First-principles data

Formula & Symmetry & System & Theory & Remark & Result \\
\hline
Bi7Ta3O18 & P1 & W atom occupying a Ta lattice site, crystallographic site 1a located at 0.83, 0.65, 0.79 & HSE06 & - & transition level above valence band (+1/0) 2.81 eV; transition level below conduction band (+1/0) 0.86 eV; transition level above valence band (0/-1) 3.43 eV; transition level below conduction band (0/-1) 0.23 eV \\
monoclinic fergusonite lutetium niobate & - & Mg atom occupying a Lu lattice site & r²SCAN with HSE06 band edges & - & transition level above valence band (+3/+2) 0.37 eV; transition level below conduction band (+3/+2) 4.86 eV \\
Al2Ge2O7 & C2/c & Ge self-interstitial & HSE06 & further charges may be stable & transition level above valence band (+4/+2) 1.49 eV; transition level below conduction band (+4/+2) 4.13 eV; transition level above valence band (+2/0) 3.66 eV; transition level below conduction band (+2/0) 1.96 eV \\
two-layer pseudowollastonite (calcium metasilicate) & C2/c & missing Ca atom, on the 4c site with fractional coordinates (0.25, 0.25, 0) & r²SCAN with HSE06 band edges & further charges may be stable & transition level above valence band (-1/-2) 2.33 eV; transition level below conduction band (-1/-2) 4.21 eV \\